Task: estimate the r2SCAN+rVV10 result for the (103) surface of yttrium indium telluride Y3InTe2 [Immm].
Answer: surface energy γ 0.8 J/m²

Q: What does DFT-r2SCAN give for the (013) surface of NbVCr [Imma]?
A: The surface energy γ is 2.9 J/m².

Task: estimate the DFT-r2SCAN result for the (0001) surface of InSbTe2 [R3m].
Answer: surface energy γ 0.1 J/m²

Task: estimate the DFT-r2SCAN result for the (210) surface of galena (lead sulphide) [Fm-3m].
Answer: surface energy γ 0.3 J/m²

Task: estimate the DFT-r2SCAN result for the (100) surface of chalcopyrite BeSnAs2.
Answer: surface energy γ 0.8 J/m²

Task: estimate the r2SCAN+rVV10 result for the (11-20) surface of Na3Y3(BO3)4 [P63mc].
Answer: surface energy γ 1.0 J/m²

Q: What does r2SCAN+rVV10 give for the (112) surface of TaI4 [C2/m] (remark: may be polar)?
A: The surface energy γ is 0.3 J/m².

Q: What does DFT-r2SCAN give for the (20-1) surface of Sc5SiSe5 [C2/m]?
A: The surface energy γ is 0.6 J/m².